{"compound": "gas-phase dissociative ionization e⁻ + CH2OMe → OCH3 + CH2⁺ + 2 e⁻", "system": "parent molecule: methoxymethyl radical", "method": "ωB97M-V//ωB97X-D3(BJ)", "remark": "not checked against measurements", "thermochemical threshold energy at 0 K [eV]": 14.43}
{"compound": "gas-phase dissociative ionization e⁻ + AlMe3(AsH3) → AlMe3 + AsH3⁺ + 2 e⁻", "method": "B2GP-PLYP-D3(BJ)//ωB97X-D3(BJ)", "remark": "not checked against measurements", "thermochemical threshold energy at 0 K [eV]": 10.02}
{"compound": "the gas-phase dissociative electron attachment e⁻ + Si(NMe2)(OMe)3 → Si(NMe2)(OMe)2⁻ + OCH3", "method": "B2GP-PLYP-D3(BJ)//ωB97X-D3(BJ)", "remark": "not checked against measurements", "thermochemical threshold energy at 0 K [eV]": 4.08}
{"compound": "gas-phase ion-pair formation e⁻ + SeH(SMe) → Se(SMe)⁺ + H⁻ + e⁻", "method": "B2GP-PLYP-D3(BJ)//ωB97X-D3(BJ)", "remark": "not checked against measurements", "thermochemical threshold energy at 0 K [eV]": 10.60}
{"compound": "dipolar dissociation (DD) channel e⁻ + W(PF3)2 → [PF3]⁻ + [W(PF3)]⁺ + e⁻ (gas phase)", "method": "r²SCAN-D4//ωB97X-D3(BJ)", "remark": "not checked against measurements", "thermochemical threshold energy at 0 K [eV]": 8.93}
{"compound": "gas-phase dissociative attachment (e + Fe(CO)3(NH3) → CO + Fe(CO)2(NH3)⁻)", "method": "r²SCAN-D4//ωB97X-D3(BJ)", "remark": "not checked against measurements; a ground state's spin is unsure", "thermochemical threshold energy at 0 K [eV]": 1.33}
{"compound": "the gas-phase dissociative electron attachment e⁻ + ZnEt(vinyl) → ZnEt + C2H3⁻", "method": "CCSD(T)//ωB97X-D3(BJ)", "remark": "not checked against measurements", "thermochemical threshold energy at 0 K [eV]": 2.85}
{"compound": "dissociative attachment of a free electron to an isolated RuCl molecule producing Ru and Cl⁻", "method": "PBE0-D3(BJ)//ωB97X-D3(BJ)", "remark": "not checked against measurements; includes a large, rough spin-orbit shift; an atom's spin-orbit lowering may be too small", "thermochemical threshold energy at 0 K [eV]": 0.17}
{"compound": "gas-phase dissociative ionization e⁻ + InH(OtBu) → InH + OtBu⁺ (rearranged) + 2 e⁻", "method": "B2GP-PLYP-D3(BJ)//ωB97X-D3(BJ)", "remark": "not checked against measurements", "thermochemical threshold energy at 0 K [eV]": 7.82}
{"compound": "H atom elimination from BaH2 upon gas-phase electron capture to leave the BaH⁻ anion", "method": "ωB97M-V//ωB97X-D3(BJ)", "remark": "not checked against measurements", "thermochemical threshold energy at 0 K [eV]": 1.77}
{"compound": "gas-phase dissociative electron attachment e⁻ + Ge2 → Ge⁻ + Ge", "system": "parent molecule: digermanium", "method": "ωB97M-V//ωB97X-D3(BJ)", "remark": "not checked against measurements; an atom's spin-orbit lowering may be too small", "thermochemical threshold energy at 0 K [eV]": 1.44}
{"compound": "gas-phase dissociative ionization e⁻ + Ti(tBu)Cl3 → TiCl3⁺ + tBu + 2 e⁻", "method": "B2GP-PLYP-D3(BJ)//ωB97X-D3(BJ)", "remark": "not checked against measurements", "thermochemical threshold energy at 0 K [eV]": 10.95}
{"compound": "F atom elimination from LaF2 upon gas-phase electron capture to leave the LaF⁻ anion", "method": "PBE0-D3(BJ)//ωB97X-D3(BJ)", "remark": "not checked against measurements", "thermochemical threshold energy at 0 K [eV]": 5.79}
{"compound": "SH⁺ + Te + 2e⁻ fragmentation channel of gas-phase Te(SH) under electron ionization", "method": "r²SCAN-D4//ωB97X-D3(BJ)", "remark": "not checked against measurements", "thermochemical threshold energy at 0 K [eV]": 12.74}
{"compound": "the gas-phase dissociative ionization e⁻ + Mo(MeCp)(CO)2 → Mo(MeCp)(CO) + CO⁺ + 2 e⁻", "method": "r²SCAN-D4//ωB97X-D3(BJ)", "remark": "not checked against measurements; a ground state's spin is unsure", "thermochemical threshold energy at 0 K [eV]": 16.22}
{"compound": "dissociative attachment of a free electron to an isolated ReF molecule producing Re and F⁻", "method": "B2GP-PLYP-D3(BJ)//ωB97X-D3(BJ)", "remark": "not checked against measurements; includes a large, rough spin-orbit shift; a ground state's spin is unsure", "thermochemical threshold energy at 0 K [eV]": 1.06}